First-principles data

r²SCAN run on wurtzite GaN (P63mc), P on N's site next to interstitial F, net spin 1 μB at charge 0 and 0 μB at charge -1 (remark: one charge is never the lowest (negative U)) finished: generalized coordinate change ΔQ, charge states 0/-1 = 1.95 amu^½ Å, maximum atomic displacement between charge states 0 and -1 = 0.19 Å
r²SCAN run on amorphous In-Zn-O with In:Zn = 2:1, Zn atom (bonded to 4 O; 3.00 Å from the defect) at an O vacancy holding one H (charge -1; as H on metal; the missing O was bonded to 3 In; nearest metals In at 1.9 Å, In at 2.0 Å, In at 2.7 Å, Zn at 3.0 Å and Zn at 3.1 Å) (remark: such values missed their lab check; a learned potential made the glass; it may ionize in a larger cell; metals trap two of the electrons, and in HSE06 such forms are almost never as stable as charge +1) finished: ⁶⁷Zn NMR quadrupolar coupling parameter C_Q = -17.4 MHz, asymmetry η_Q of the quadrupole coupling tensor = 0.66
r²SCAN+rVV10 on r²SCAN geometries run on interstitially incorporated Ca in amorphous Zn₂SiO₄, charge 0, mean over cells' lowest sites (remark: not checked against measurements; a learned potential made the glass; charge or spin leaves the guest in some cells; the glass settled further in some cells) finished: E_sol (ref. bulk Ca) = -3.28 eV, insertion energy relative to an isolated Ca atom = -5.51 eV
r²SCAN+rVV10 run on surface-fluorinated bixbyite In₂O₃(111) (F coverage: 3.4 atoms/nm²), ligand transfer F* + TiCl4 → Cl* + TiFCl3, which hands Cl to a top In atom (originally bonded to 3 O and 3 F), 1.78 nm² cell (remark: the saddle may be that of another motion) finished: interatomic Cl-In distance in the activated complex (bond made by the reaction) = 3.80 Å, interatomic Ti-F distance in the activated complex (bond made by the reaction) = 1.97 Å, titanium-chlorine distance in the transition-state geometry, for the bond that breaks = 2.36 Å, fluorine-indium distance in the transition-state geometry, for the bond that breaks = 3.31 Å, lower-bound estimate of the imaginary harmonic frequency at the transition state = 24 cm-1
HSE06 ΔSCF run on Si2N2O on Si(001), O atom (bonded to 2 Si at 1.60 to 1.62 Å with an angle of 116°; 2.6 Å from the defect's centre; 4.1 Å into the amorphous Si2N2O from the other interface) at a Si dangling bond (backed by two N and one O) with added OH (charge 0; 3.9 Å into the amorphous Si2N2O from the interface) in a stack (remark: atoms' shifts narrowly missed their lab check; one small model of the interface) finished: O 1s CLS vs. the same atom with the defect absent = 0.39 eV
r²SCAN-D4/SMD//B3LYP-D4 with no outer waters run on aqueous conversion of [Pb(C2H3N3)2(H2O)3]²⁺ (roughly square pyramidal, singlet, ligand bound by 2 ring N, protonated at ring N ×2) to [Pb(C2H3N3)2(H2O)2]²⁺ (seesaw, singlet, ligand bound by 2 ring N, protonated at ring N ×2), balanced by liquid water; ligand, in any protonation state: 1,2,4-triazole (remark: not checked against measurements) finished: Gibbs energy change under standard-state conditions at 25 °C = -1.0 kJ/mol
r²SCAN run on TaSi2 (P6222), P migration by the interstitial mechanism, on the way P takes a site of Si and pushes that atom out, at the highest saddle for diffusion along [001], P next to 4 Si and 5 Ta, host Si displaced off the lattice sites (remark: rough, from a coarse k-mesh) finished: Ω_rel = 15.7 Å^3
DD-r²SCAN run on 4H-carborundum, Si vacancy paired with a vanadium substitutional on Si, on the hexagonal site of Si and the quasi-cubic site of Si, net spin 1 μB at charge 0 and 2 μB at charge -1 (remark: the same atoms are lower as another defect; the spin is unsure; may be a broken-symmetry spin state) finished: generalized coordinate change ΔQ, charge states 0/-1 = 0.70 amu^½ Å, maximum atomic displacement between charge states 0 and -1 = 0.07 Å
RPBE//rev-vdW-DF2 run on NH₂NH adsorbed on CH₂CHCH₂-precovered Ir(111) with 2.9 CH₂CHCH₂ per nm², 1.03 nm² cell (remark: the same calculation in rev-vdW-DF2 missed its lab check on clean surfaces; the layer rearranges into a higher form than its reference, and a lower one may exist) finished: formation energy relative to NH₃(g) and H₂(g) = 2.45 eV, change in adsorption energy relative to the clean surface (positive = weaker binding) = 1.04 eV
PBEsol on r²SCAN geometries run on interstitially incorporated Hf in amorphous Si₃N₄, mean over cells' lowest sites (remark: not checked against measurements; a learned potential made the glass; the guest binds to a flaw of the glass in some cells) finished: (4+/2+) CTL above the VBM = 0.51 eV
HSE06 ΔSCF on r²SCAN geometries run on amorphous In-Ga-Zn oxide (In:Ga:Zn = 10:1:1), In atom (with a share of the trapped electrons; neighbours O at 2.00, 2.17, 2.30 and 2.65 Å; nearest metal In at 2.88 Å; 4.3 Å from the defect) at interstitial H (charge -1; as a hydroxyl; nearest metals In at 2.7 Å, In at 2.8 Å, In at 2.8 Å, In at 3.0 Å and In at 3.0 Å) (remark: not checked against measurements; a learned potential made the glass; metals trap two of the electrons, and in HSE06 such forms are almost never as stable as charge +1; includes a lasting rearrangement of the glass; without the cell's charged background, about 0.2 eV higher per unit of positive charge) finished: core-electron binding energy shift ΔCEBE of In 3d from the In mean in the defect-free film = -0.06 eV
TASK on r²SCAN geometries run on Be-doped SiGe (F-43m, 3.7×10²⁰ cm⁻³, 1.56% of Si sites substituted), ordered alloy, periodic array of neutral dopants, at the undoped r2SCAN lattice, no spin-orbit coupling (remark: the same calculation in HSE06 missed its lab check) finished: optical effective mass of the valence-band holes = 0.306 m_e, ħω_p = 1.82 eV
HISS run on interstitial oxygen near the interface between amorphous Al₂O₃ and the underlying amorphous In₃GaZn₂O₈, 2.9 Å into the amorphous Al2O3 from interface 2, bonded to 2 Al + 1 In at charge +2, bonded to 2 Al + 1 Zn at charge -2 (remark: one site in one model; includes a wider rearrangement of the stack; the defect moves or rebonds away from this site; not converged with the cell's size; its depth differs with its charge; the same calculation in HSE06 missed its lab check) finished: (0/-2) charge transition level above the VBM of amorphous In₃GaZn₂O₈ = 1.89 eV
rev-vdW-DF2 run on clean Cu(100), ordered monolayer of the sulfonic acid C4H10O3S (R-SO3H → RSO3* + ½ H2, R = butyl), 3.94 molecules per nm², 1 per cell (remark: not checked against measurements) finished: average reaction energy per adsorbate (uncoated surface and gas as reference, negative = favourable) = -1.60 eV, ΔE_rxn per unit area (vs uncoated surface + gas, negative if exothermic) = -6.3 eV/nm², surface work function prior to functionalisation = 4.81 eV
rev-vdW-DF2 run on hydroxylated m-HfO₂(001) surface at a bridging OH coverage of 7.6 nm⁻², band of the bend of OH bonded to two Hf (the 4th highest in wavenumber of 4 such; one mode per cell) at the reacting site after the step O-H* + MoO2Cl2 → O-MoO2Cl* + HCl, 1.1 nm² cell (remark: not checked against measurements; the product may have lower forms) finished: integrated IR absorption intensity per cell, polarised along the surface normal = 9.1 km/mol
r²SCAN ΔSCF on HSE06 geometries run on GeO₂/Ge(001) interface, Ge atom (bonded to 1 O at 1.79 Å and 3 Ge at 2.44 to 2.67 Å; 1.6 Å from the defect's centre; 1.5 Å into the Ge from the interface) at an O vacancy (charge 0; 0.9 Å into the Ge from the interface) in a stack (remark: atoms' shifts narrowly missed their lab check; one small model of the interface) finished: Ge 2p core-level shift relative to the mean binding energy inside defect-free Ge = 0.45 eV
LC-ωPBE-D3(BJ)/SMD//B3LYP-D4 run on the aqueous cleavage of the Ga-O bond of Ga(OH)2(H2O)-OSn(OH)3 (a cluster model of an oxide of In, Ga, Zn or Sn, such as IGZO or ITO) by acid hydrolysis with H3O⁺, 3 further explicit waters, etchant at 1 mol/L, hydrolysis (remark: this method missed its lab check; a structure keeps a stray imaginary mode; the metal has fewer neighbors than in many solids, so may react far more easily than its film; the metal may hold too few waters; ωB97M-V's barriers on metals are below measured ones; forms with a further bridge, which can be much lower, were left out) finished: free energy of activation ΔG_act (25 °C, max. rise from reactants or any prior minimum) = 47.3 kJ/mol, log10(k_Eyring/s⁻¹) per bond at 25 °C with 1 mol/L etchant = 4.5
GGA-PBEsol run on CoSi2 (Fm-3m), randomly placed S atoms on Si sites, 2.9 per 100 lattice sites, or 4% of the Si sites finished: density = 5.11 g/cc, (V − V_perfect)/V_perfect at equal number of lattice sites (uncertainty ≥ 0.5 pp) = 0.0 %
transition-state theory on r²SCAN+rVV10 run on hydrogenated amorphous silicon carbonitride (SiCN:H) with 21% H (modelled as Si46N32C26H28), reaction Si-H + H2 → Si-H + H2 of one molecule with one Si-H bond, at one 1.46 Å bond picked for a low product, with the attacked Si bonded to 1 H, 2 N and 1 C, and the leaving H to 1 Si (remark: not checked against measurements; the glass is a bond-switching model; other bonds change too; this glass's gap and easiest reactions may be those of defects; no tunnelling or back reaction) finished: log10 of the rate constant in s⁻¹ from the pre-reaction complex at 400 °C = -9.4, lg r at 400 °C (reaction frequency r per bond in s⁻¹, gas uptake equilibrated at 1 bar) = -11.3, log10 of the rate constant in s⁻¹ from the pre-reaction complex at 900 °C = -1.7, lg r at 900 °C (reaction frequency r per bond in s⁻¹, gas uptake equilibrated at 1 bar) = -3.7
r²SCAN+rVV10 on rev-vdW-DF2 geometries run on clean TiC(100) surface, ordered monolayer of the amine C12H27N (R-NH2 → RNH2*, R = dodecyl), 3.57 molecules per nm², 1 per cell (remark: this kind of calculation missed its lab check; such changes were mostly too negative) finished: ΔΦ = -2.02 eV
r²SCAN run on hexagonal lanthanum sesquioxide (No. 164), Zr–Hf complex (Zr_La–Hf_La), charge +2, on the O site with 4 La at 2.37 to 2.45 Å (remark: such values missed their lab check) finished: initial-state O 1s core-level binding energy shift relative to the pristine crystal for an atom 1.3 Å from the defect center = 0.37 eV, initial-state O 1s core-level binding energy shift relative to the pristine crystal for an atom 1.8 Å from the defect center = 0.53 eV, initial-state contribution to the O 1s XPS binding-energy shift from the pristine crystal, averaged over 2 atoms 2.6 Å from the defect centre = 0.36 eV, initial-state contribution to the O 1s XPS binding-energy shift from the pristine crystal, averaged over 2 atoms 3.1 Å from the defect centre = 0.59 eV, initial-state O 1s core-level binding energy shift relative to the pristine crystal for an atom 3.5 Å from the defect center = -0.07 eV, initial-state contribution to the O 1s XPS binding-energy shift from the pristine crystal, averaged over 2 atoms 3.9 Å from the defect centre = 0.49 eV
r²SCAN run on amorphous In-Ga-Zn-O (In:Ga:Zn = 2:1:1), O atom (bonded to 2 In, 1 Ga and 1 Zn; 2.72 Å from the defect) at an O vacancy with one H 2.6 Å away (charge -1; as H on metal; the missing O was bonded to 2 In and 2 Zn; the metals nearest to the vacant site are Zn at 1.6 Å, In at 1.9 Å, In at 2.1 Å, Zn at 2.5 Å and Zn at 3.5 Å) (remark: not checked against measurements; a learned potential made the glass; metals trap two of the electrons, and in HSE06 such forms are almost never as stable as charge +1; without the cell's charged background, about 0.2 eV higher per unit of positive charge; with the core hole its sign may differ) finished: O 1s binding energy shift in the initial-state approximation, relative to the O mean in the pristine film = 0.22 eV, ΔE_B(O 1s, initial state) with respect to the same site in the defect-free cell = -0.17 eV
r²SCAN run on amorphous In-Ga-Zn oxide (In:Ga:Zn = 3:1:2), Zn atom (bonded to 4 O; 4.00 Å from the defect) at an O vacancy holding one H (charge -1; as H on metal; the missing O was bonded to 1 In, 1 Ga and 2 Zn; nearest metals Ga at 2.0 Å, Zn at 2.1 Å, Zn at 2.1 Å, In at 2.5 Å and Ga at 3.3 Å) (remark: such values missed their lab check; a learned potential made the glass; it may ionize in a larger cell; metals trap two of the electrons, and in HSE06 such forms are almost never as stable as charge +1) finished: ⁶⁷Zn NMR quadrupolar coupling parameter C_Q = 21.8 MHz, asymmetry η_Q of the quadrupole coupling tensor = 0.52
r²SCAN-D4/SMD//B3LYP-D4 run on the aqueous cleavage of the Si-Si bond of SiH2(NH2)-SiH3 (a cluster model of silicon-rich nitride) by F⁻, 3 further explicit waters, etchant at 1 mol/L, an alternative to the lowest path found, associative path (remark: this method missed its lab check; rough, as a constrained structure stands in for a saddle) finished: free energy of activation ΔG_act (25 °C, max. rise from reactants or any prior minimum) = 66.3 kJ/mol
ωB97M-V/SMD//B3LYP-D4 run on water-induced rupture of the Si–Si bond in the model SiGe cluster Si(OH)₃-Si(GeH₃)₃ in aqueous medium, 3 further explicit waters, in pure water, direct path with no adduct (remark: this method missed its lab check) finished: G(reactant complex) − G(separated reactants) at 25 °C = 4.3 kJ/mol, G_TS1 − ΣG(isolated reactants) at 25 °C (forming Si–O and breaking Si–Si with H transfer) = 83.4 kJ/mol, intermediate free energy referenced to the free reactants (bond broken, entering group bonded to the centre, 25 °C) = 47.0 kJ/mol, G_rel of the 2nd TS (H transfer, 25 °C, reference: reactants at infinite separation) = 48.4 kJ/mol, free energy of the product complex with respect to the isolated reactants at 25 °C = -83.5 kJ/mol
r²SCAN run on cubic aluminium (No. 225), Hf diffusion by exchange with a vacancy, on Al's site, paired with a vacancy of Al (remark: not checked against measurements) finished: 3D migration barrier = 1.55 eV, energy of the highest solute–vacancy exchange transition state above the lowest-energy solute–vacancy pair = 1.55 eV, vacancy–solute binding energy, positive for attraction = 0.12 eV
LAK on r²SCAN geometries run on 4H-SiC (P63mc) with Zn on 1.56% of the Si sites (7.6×10²⁰ cm⁻³), periodic array of neutral dopants, site beside 4 C (hexagonal), at the undoped r2SCAN lattice, site symmetry 3m, no spin-orbit coupling (remark: not checked against measurements; another form is close in energy, and other methods may prefer it; the valence band edge is ill-defined) finished: calculated center of gravity of the minority-spin in-gap impurity band relative to the valence-band maximum = 0.34 eV, calculated minority-spin in-gap impurity band minimum (energy above the VBM) = 0.11 eV, calculated height of the minority-spin in-gap dopant band top above the VB edge = 0.59 eV, in-gap impurity band (IB) occupancy for minority spin = 33 %, Zn-projected weight of the in-gap impurity band (minority spin) = 17 %, fraction of the minority-spin in-gap impurity band localized on the nearest neighbors of Zn = 38 %
PBE0-D3(BJ)/SMD//B3LYP-D4 run on the aqueous cleavage of the W-O bond of WO2(OH)-OWO2OH (a cluster model of WO3) by HF2⁻, 6 further explicit waters, etchant at 1 mol/L, a path on which the metal first binds the new group (remark: this method missed its lab check; the metal has fewer neighbors than in many solids, so may react far more easily than its film; the metal may hold too few waters; ωB97M-V's barriers on metals are below measured ones; forms with a further bridge, which can be much lower, were left out) finished: free energy of activation ΔG_act (25 °C, max. rise from reactants or any prior minimum) = 56.4 kJ/mol, log10(k_Eyring/s⁻¹) per bond at 25 °C with 1 mol/L etchant = 2.9
ωB97M-V/SMD//B3LYP-D4 run on second transition state in the aqueous cleavage of the Ga-O bond of Ga(OH)2(H2O)-OGa(OH)2(H2O) (a cluster model of Ga2O3) by NH2OH (by its O), 3 further explicit waters, etchant at 1 mol/L, a path on which the metal first binds the new group; at this point: Ga-O breaks finished: WBI(Ga–O_leaving) = 0.11, central Ga atomic charge (IAO) = 1.34 e, q_IAO(leaving O) = -0.86 e
HSE run on interstitial carbon near the interface between amorphous Al₂O₃ and the underlying amorphous InGaZn₄O₇, 5.5 Å into the amorphous Al2O3 from interface 2, bonded to 1 Al + 2 O at charge +2 (remark: one site in one model) finished: total spin magnetisation in charge state +2 = 0.00 μB, shortest bond distance from the C atom, to a neighbouring O, charge state +2 = 1.226 Å, Q(C) from IAO analysis, charge state +2 = 0.29 e
r²SCAN+rVV10 with PBEsol's Born charges and ε∞ run on perovskite CaTiO₃ supercell of 8 formula units with 1 Ti replaced by In and another 1 by Nb, lowest arrangement found, stress-free, space group P1, pseudocubic axes a ≤ b ≤ c, single domain at 0 K and fixed strain (remark: this method missed its lab check; the cell is polar, so this may be a frozen ferroelectric's response; r2SCAN+rVV10 overestimates undoped CaTiO3's permittivity) finished: lowest principal static dielectric constant = 82.0, intermediate principal static dielectric constant = 147, maximum principal static relative permittivity = 224
r²SCAN run on amorphous In-Ga-Zn-O (In:Ga:Zn = 1:3:2), O atom (bonded to 1 In and 2 Ga; 3.04 Å from the defect) at an O vacancy with one H 2.2 Å away (charge -1; as H on metal; the missing O was bonded to 3 Ga; the metals nearest to the vacant site are Ga at 1.6 Å, Ga at 1.6 Å, Ga at 2.5 Å, Ga at 3.2 Å and Ga at 3.3 Å) (remark: such values missed their lab check; a learned potential made the glass; metals trap two of the electrons, and in HSE06 such forms are almost never as stable as charge +1) finished: C_Q (e²qQ/h) of ¹⁷O = 5.95 MHz, asymmetry η_Q of the quadrupole coupling tensor = 0.56